formula, functional, remark, result
P6222 NbSi2(0001) on Cmce KO(111), r2SCAN+rVV10, this method failed a lab check: work of separation, work of separation 1.89 J m-2
Cmcm AgCuS(100) on Pc Ag2ZnSiS4(010), r2SCAN+rVV10, -, work of separation 0.627 J m-2; minimum distance across the interface d_min 2.26 Å; interface dipole potential 0.0225 eV